wurtzite GaN, Sb substitutional on Ga, μ_tot(q = +2) = 0 μB, μ_tot(q = +1) = 1 μB; HSE06 (remark: such values missed their lab check); relaxation energy in charge state +2, from the equilibrium geometry of charge state +1 0.85 eV; electron–phonon coupling strength (Huang–Rhys factor) in charge state +2, from the geometry of charge state +1 15; effective mode energy in charge state +2, one-dimensional +2/+1 configuration coordinate 51 meV; effective mode energy in charge state +1, one-dimensional +2/+1 configuration coordinate 42 meV; emission bandwidth at 0 K for hole capture by a center of charge +1 0.52 eV
alpha-quartz SiO₂, Na interstitial, total magnetization (μB): 1 for q = 0, 0 for q = -1, metastable minimum for q = -1; DD-r2SCAN (remark: one charge is never the lowest (negative U); such values missed their lab check); relaxation energy in charge state 0, from the equilibrium geometry of charge state -1 3.73 eV; relaxation energy in charge state -1, from the equilibrium geometry of charge state 0 2.05 eV
4H-SiC in P63mc, Mo on Si's site, on the quasi-cubic site of Si, net spin 1 μB at charge +1 and 2 μB at charge 0; HSE06 (remark: such values missed their lab check); relaxation energy in charge state +1, from the equilibrium geometry of charge state 0 0.34 eV; electron–phonon coupling strength (Huang–Rhys factor) in charge state +1, from the geometry of charge state 0 4.1; effective mode energy in charge state +1, one-dimensional +1/0 configuration coordinate 73 meV; relaxation energy in charge state 0, from the equilibrium geometry of charge state +1 0.33 eV; electron–phonon coupling strength (Huang–Rhys factor) in charge state 0, from the geometry of charge state +1 4.1; effective mode energy in charge state 0, one-dimensional +1/0 configuration coordinate 72 meV
c-Si, H–C defect pair (Hᵢ–C_Si), μ_tot(q = +1) = 0 μB, μ_tot(q = 0) = 1 μB; HISS (remark: such values missed their lab check); relaxation energy in charge state +1, from the equilibrium geometry of charge state 0 0.12 eV; electron–phonon coupling strength (Huang–Rhys factor) in charge state +1, from the geometry of charge state 0 4.0; effective mode energy in charge state +1, one-dimensional +1/0 configuration coordinate 32 meV; relaxation energy in charge state 0, from the equilibrium geometry of charge state +1 0.10 eV; electron–phonon coupling strength (Huang–Rhys factor) in charge state 0, from the geometry of charge state +1 3.4; effective mode energy in charge state 0, one-dimensional +1/0 configuration coordinate 28 meV
monoclinic HfO₂ in P2₁/c, interstitial Hf, total magnetization (μB): 1 for q = +1, 0 for q = 0, metastable minimum for q = +1; HISS (remark: such values missed their lab check); relaxation energy in charge state +1, from the equilibrium geometry of charge state 0 0.84 eV; electron–phonon coupling strength (Huang–Rhys factor) in charge state +1, from the geometry of charge state 0 31; effective mode energy in charge state +1, one-dimensional +1/0 configuration coordinate 20 meV; relaxation energy in charge state 0, from the equilibrium geometry of charge state +1 0.76 eV; electron–phonon coupling strength (Huang–Rhys factor) in charge state 0, from the geometry of charge state +1 27; effective mode energy in charge state 0, one-dimensional +1/0 configuration coordinate 21 meV
InGaZnO₄ in P2/m, Pt substitutional on Ga, cation-ordered cell, M = 1 μB at charge 0, M = 0 μB at charge -1; r2SCAN (remark: such values missed their lab check); relaxation energy in charge state 0, from the equilibrium geometry of charge state -1 1.05 eV; electron–phonon coupling strength (Huang–Rhys factor) in charge state 0, from the geometry of charge state -1 30; effective mode energy in charge state 0, one-dimensional 0/-1 configuration coordinate 30 meV; relaxation energy in charge state -1, from the equilibrium geometry of charge state 0 0.97 eV; electron–phonon coupling strength (Huang–Rhys factor) in charge state -1, from the geometry of charge state 0 36; effective mode energy in charge state -1, one-dimensional 0/-1 configuration coordinate 22 meV
beta-Si₃N₄, Sb substitutional on N, 3-fold Si-coordinated N site, mean distance 1.74 Å, total magnetic moment 0 μB for q = 0 and 1 μB for q = -1; r2SCAN (remark: it has rearranged away from the named sites; one charge is never the lowest (negative U); such values missed their lab check); relaxation energy in charge state 0, from the equilibrium geometry of charge state -1 1.70 eV; electron–phonon coupling strength (Huang–Rhys factor) in charge state 0, from the geometry of charge state -1 35; effective mode energy in charge state 0, one-dimensional 0/-1 configuration coordinate 45 meV; relaxation energy in charge state -1, from the equilibrium geometry of charge state 0 1.00 eV; electron–phonon coupling strength (Huang–Rhys factor) in charge state -1, from the geometry of charge state 0 19; effective mode energy in charge state -1, one-dimensional 0/-1 configuration coordinate 46 meV
alpha-Al₂O₃ in R-3c, S substitutional on O, total magnetization (μB): 1 for q = +3, 0 for q = +2, metastable minimum for q = +3; HISS (remark: one charge is never the lowest (negative U); such values missed their lab check); relaxation energy in charge state +3, from the equilibrium geometry of charge state +2 1.49 eV; electron–phonon coupling strength (Huang–Rhys factor) in charge state +3, from the geometry of charge state +2 31; effective mode energy in charge state +3, one-dimensional +3/+2 configuration coordinate 39 meV; relaxation energy in charge state +2, from the equilibrium geometry of charge state +3 2.10 eV; electron–phonon coupling strength (Huang–Rhys factor) in charge state +2, from the geometry of charge state +3 41; effective mode energy in charge state +2, one-dimensional +3/+2 configuration coordinate 45 meV
monoclinic ZrO2 in P21/c, Al on Zr's site, net spin 1 μB at charge 0 and 0 μB at charge -1; DD-r2SCAN (remark: the same atoms are lower as another defect; from an extrapolated curve; such values missed their lab check); relaxation energy in charge state 0, from the equilibrium geometry of charge state -1 1.36 eV; electron–phonon coupling strength (Huang–Rhys factor) in charge state 0, from the geometry of charge state -1 34